With r2SCAN, we obtain for Y2AsSb (R-3m) an a of 4.239 angstrom, a length of lattice vector c of 20.99 angstrom, a density ρ of 5.713 g/cm3 and a mean nearest-neighbour distance of 2.975 angstrom.

Calculations on intermetallic Sc2FeCo3 (No. 166) (+0.8% biaxial strain in the (0001) plane) with PBEsol yield an a of 4.913 angstrom, a density ρ of 6.760 g/cm3, a mean nearest-neighbour distance of 2.493 angstrom, a smallest first-neighbour distance of iron of 2.367 angstrom, a distance from iron to the furthest atom in its first coordination sphere of 2.367 angstrom and a perpendicular strain ε⊥ along the (0001) normal of -0.349 %.